Simulation summary

compound; space group; theory; energy of mixing from Pt and Rh in the Fm-3m structure [meV/atom]
RhPt; P4/mmm; PET-OMat-S (machine-learned potential); -24.63
cubic PtRh3; Pm-3m, No. 221; PET-OMat-S (machine-learned potential); -21.02